Simulation summary

Mg2PbSiP4 (space group I-4); r2SCAN; lowest q = 0 optical phonon frequency ν_opt (minus sign if imaginary): 90.85 1/cm
titanium osmium phosphide (Ti2Os3P2) (space group R3m); PBEsol+U; lowest q = 0 optical phonon frequency ν_opt (minus sign if imaginary): 102.8 1/cm
barium strontium magnesium arsenide (Ba2SrMg2As4) (space group C2/m); r2SCAN; lowest q = 0 optical phonon frequency ν_opt (minus sign if imaginary): 74.20 1/cm
ScZrSi2Bi2 (space group P4mm); HISS; lowest q = 0 optical phonon frequency ν_opt (minus sign if imaginary): 75.64 1/cm
SrO2 (space group Cmcm); r2SCAN; lowest q = 0 optical phonon frequency ν_opt (minus sign if imaginary): 94.00 1/cm
intermetallic LaFe2Ga2 (space group I4/mmm); HSE06 (remark: doubtful: the result may have an error that comes from the set-up or the analysis); lowest q = 0 optical phonon frequency ν_opt (minus sign if imaginary): -223.4 1/cm
BaGa2O4 (space group P21), on the lattice of SrGa2O4; PBEsol; lowest q = 0 optical phonon frequency ν_opt (minus sign if imaginary): 60.26 1/cm; mean electronic dielectric constant ε_∞: 3.605; n_∞ (orientational average): 1.899
beryllium cadmium tin arsenide (BeCdSn2As4) (space group I-4); r2SCAN; lowest q = 0 optical phonon frequency ν_opt (minus sign if imaginary): 63.37 1/cm
strontium mercury silicide (SrHgSi) (space group P63/mmc), +0.8% strain applied along the [0001] axis; PET-MAD-S 1.6 (machine-learned potential); lowest q = 0 optical phonon frequency ν_opt (minus sign if imaginary): 45.16 1/cm
Ag2CdGeS2Te2 (space group Fmm2); PBEsol; lowest q = 0 optical phonon frequency ν_opt (minus sign if imaginary): 18.38 1/cm
Sn2PtS6 (space group P-3m1), on the lattice of Sn2PtSe6; r²SCAN+rVV10; lowest q = 0 optical phonon frequency ν_opt (minus sign if imaginary): 10.30 1/cm
η-Ti3N2, at 20 GPa; HSE06; lowest q = 0 optical phonon frequency ν_opt (minus sign if imaginary): 177.9 1/cm
ordered K1.5Rb0.5GeAs2 (space group Cm), -1% strain applied along the [100] axis; r2SCAN; lowest q = 0 optical phonon frequency ν_opt (minus sign if imaginary): 59.29 1/cm
α-PbO2-type TiO2, -0.5% isotropic strain within the (001) plane; PBEsol; lowest q = 0 optical phonon frequency ν_opt (minus sign if imaginary): 147.4 1/cm; mean electronic dielectric constant ε_∞: 7.459; n_∞ (orientational average): 2.731; vs observed: unstrained TiO2 (phase not stated): refractive index 2.7; unstrained TiO2 (rutile, P42/mnm): electronic permittivity 7.37 (weighted mean over directions)
Ga4AlP4As (space group I-4m2); r2SCAN; lowest q = 0 optical phonon frequency ν_opt (minus sign if imaginary): 74.83 1/cm
Mg3ZnSeTe3 (space group Cm); PBEsol; lowest q = 0 optical phonon frequency ν_opt (minus sign if imaginary): 37.54 1/cm